{"compound": "monoclinic Nb₂Mo₂C₃", "space_group": "#12", "system": "isolated Sc impurity", "method": "PBEsol", "solution energy of Sc on the Nb site [eV]": -1.83, "ΔH_sol(Sc on Nb site) at saturation [eV]": -0.58, "misfit volume of substitutional scandium on the niobium sublattice [Å3]": 0.2}